Computed values

SnMoSe2S2 (Pm) was studied in MACE-MPA-0 (machine-learned potential) (remark: doubtful: it includes the strain energy of another functional's geometry), where its energy of mixing from SnMoSe4 and SnMoS4 in the P21/m structure equals 7.882 meV/atom.